First-principles data

| Crystal | Symmetry | Case | Theory | Result | experiment |
|---|---|---|---|---|---|
| SnInCuSe4 | I-4 | - | r2SCANh | calculated bandgap energy 1.32 eV | SnInCuSe4 (tetragonal): band gap = 0.71 eV |
| AlPd2Li2 | R-3m | (0001) facet | RPBE | RPBE ΔE_ads(*H) -0.31 eV; RPBE ΔE_ads(*S) -1.628 eV; RPBE adsorption energy of H relative to that of S 1.31 eV | - |
| Zr6P2O | C2/m | - | DFT-r2SCAN | ρ_calc 6.49 g cm⁻³; energy relative to competing phases 24 meV/atom; cohesive energy E_c 6.30 eV/atom; density of states at the Fermi level 0.53 per eV per atom | - |
| PdAsSe | P213 | (100) facet | DFT-r2SCAN | surface energy σ 0.48 J m⁻² | - |
| orthorhombic magnesium silicon nitride | - | - | an optimally tuned hybrid (PBE-based) | excess of the minimum direct energy gap over E_g as predicted by the optimally tuned hybrid 0.46 eV; tuned SR EXX fraction 28.6 %; quadratic spread of the Wannier function used to tune the functional 1.31 Å² | - |
| Al4Ge2O8(OH)F3 | Pc | - | an optimally tuned hybrid with spin-orbit coupling | calculated bandgap energy 8.07 eV | - |
| OsCaBa2O6 | Fm-3m | neutral V_O, in the oxygen-rich limit | DFT-r2SCAN | defect formation energy 3.55 eV | - |
| Ca4Pd3Cu | Pmm2 | interstitial H | DFT-r2SCAN | E_b of one added H atom 0.35 eV; V(host + one H atom) − V(host) 5.3 Å³; change in total cell magnetisation on addition of one hydrogen atom 0.00 μ_B | - |
| InCdAu2 | Pm | - | DFT-r2SCAN | atomic volume 20.5 Å^3/atom | - |
| CuLaBaTe3 | Cmcm | (130) facet | DFT-r2SCAN | surface energy σ 0.35 J m⁻² | - |
| CrLuB4 | Cmmm | NM calculation | r2SCAN+rVV10 | atomic volume 9.2 Å^3/atom | - |
| SrCdO2 | P4/mmm | - | HSE06 with spin-orbit coupling | calculated bandgap energy 1.30 eV | - |